Simulation summary

PBEsol gives the CrMo(110) surface (Pm$\bar{3}$m, no. 221) (12.7 Å thick film) a surface energy of 3.2 J m⁻².